DFT results

crystal  symmetry  case  method  remark  result
Co (cobalt)  P6_3/mmc  [1-100]-oriented open step edge on the (0001) face, stepped (11-26) face without reconstruction, monolayer steps, 3.7 Å terrace width, two alternating step edges averaged  RPBE on rescaled PBEsol geometries  the same calculation in r2SCAN+rVV10 missed its lab check  step formation energy E_step per unit cell along the step 740 meV; step formation energy β per unit length 169.8 meV/Å
Mo (molybdenum)  Im-3m  surface step with line direction [1-11] on the (110) plane, no reconstruction, monolayer-high, from the (3 2 -1) vicinal surface with 6.4 Å wide terraces  r²SCAN+rVV10 on rescaled PBEsol geometries  this method missed its lab check  step formation energy E_step per unit cell along the step 478 meV; step formation energy β per unit length 175.4 meV/Å
Ru  P63/mmc  step along [1-210] (that of faces tilted towards (10-10)) on the (10-11) surface, unreconstructed, terrace ending in a close pair of planes, one layer high, from the vicinal (40-43) surface with terraces 18.2 Å wide, second lowest-energy edge termination in PBEsol, whose least coordinated atom is Ru with 6 neighbours  GGA-PBEsol  the same calculation in r2SCAN+rVV10 missed its lab check; depends on the convention for the terraces' area, here their perpendicular projection  step formation energy E_step per unit cell along the step 818 meV; step formation energy β per unit length 304.3 meV/Å
NiAl (nickel monoaluminide)  Pm-3m  surface step with line direction [001] on the (110) plane, unreconstructed single-layer step, vicinal (430) surface, terrace width 14.2 Å, second most stable edge termination in PBEsol at mid-range chemical potentials, lowest-coordinated atom Ni (CN 8), deficit of 0.5 Al atoms per period relative to bulk and terraces  r²SCAN+rVV10 on rescaled PBEsol geometries  this method missed its lab check  step formation energy per period at chemical potentials midway between the elemental limits 982 meV; step line energy at the midpoint of the chemical potential range bounded by the pure elements 343.8 meV/Å; step energy per repeat unit under Ni-rich conditions (Δμ_Ni = 0 relative to elemental Ni) 638 meV; step energy per repeat unit under Al-rich conditions (Δμ_Al = 0 relative to elemental Al) 1327 meV
NiSi2 (nickel disilicide)  -  B-steps, running along a close-packed direction with triangular microfacets, on the (111) surface, CaF2-type, no reconstruction, vicinal (553) with 14.3 Å wide terraces ending in a complete Si-Ni-Si trilayer, step one trilayer high, lowest-energy edge (PBEsol, mid-range μ), stoichiometric, minimum edge CN = 6 on Ni  r²SCAN+rVV10 on rescaled PBEsol geometries  this method missed its lab check; not converged with the slab's thickness or the k-mesh  step formation energy E_step per unit cell along the step 362 meV; step formation energy β per unit length 95.3 meV/Å
MoSi2 (molybdenum disilicide)  -  surface step with line direction [1-10] on the (110) plane, C11b structure, unreconstructed, one layer high, from the vicinal (1 1 -1) surface with terraces 7.8 Å wide, second lowest-energy edge termination in PBEsol at midway chemical potentials, whose least coordinated atom is Si with 5 neighbours, stoichiometric  LDA on rescaled PBEsol geometries  the same calculation in r2SCAN+rVV10 missed its lab check  step formation energy E_step per unit cell along the step 765 meV; step formation energy β per unit length 170.0 meV/Å
RuAl (ruthenium aluminide)  Pm-3m  surface step with line direction [1-10] on the (110) plane, unreconstructed single-layer step, vicinal (5 5 -1) surface, terrace width 14.9 Å, second most stable edge termination in PBEsol at mid-range chemical potentials, lowest-coordinated atom Ru (CN 7), deficit of 0.5 Al atoms per period relative to bulk and terraces  LDA on rescaled PBEsol geometries  the same calculation in r2SCAN+rVV10 missed its lab check  step formation energy per period at chemical potentials midway between the elemental limits 1669 meV; step line energy at the midpoint of the chemical potential range bounded by the pure elements 398.7 meV/Å; step energy per repeat unit under Ru-rich conditions (Δμ_Ru = 0 relative to elemental Ru) 1355 meV; step energy per repeat unit under Al-rich conditions (Δμ_Al = 0 relative to elemental Al) 1984 meV
TiN (titanium mononitride)  Fm-3m  A step, running along a close-packed direction and exposing a square microfacet, on N-terminated (111) terraces, (335) vicinal model, 9.5 Å terrace width, non-reconstructed one-layer step, energetically preferred edge termination in PBEsol halfway between the chemical potential limits, 3-coordinate N as its lowest-coordinated atom, nitrogen deficiency of 0.33 atoms per edge repeat referenced to crystal and terraces  GGA-PBEsol  the same calculation in r2SCAN+rVV10 missed its lab check; the unreconstructed terrace may be unstable against steps  step formation energy per period at chemical potentials midway between the elemental limits -900 meV; step line energy at the midpoint of the chemical potential range bounded by the pure elements -302.4 meV/Å; step energy per repeat unit under Ti-rich conditions (Δμ_Ti = 0 relative to elemental Ti) -1548 meV; step energy per repeat unit under N-rich conditions (Δμ_N = 0 relative to elemental N) -252 meV